Calculated properties

Task: estimate the DFT-r2SCAN result for rhombohedral NaZr2AsTe2 in R-3m, no. 166.
Answer: atomic volume 25.3 A^3/atom